HSE06@PBE predicts that BaZrSi2O7 (space group Imma) has a calculated band gap Eg of 4.09 eV. DFT (PBEsol) gives FeCoB2 (space group P2_1/m) (+1.2% equibiaxial strain in (010)) a largest local magnetic moment (spin contribution) of 0.904 Bohr magnetons, an energy difference ΔE with respect to the unstrained lattice of 2.769 meV atom⁻¹ and an average of the two in-plane principal stresses (tension taken as positive) of 4.744 GPa.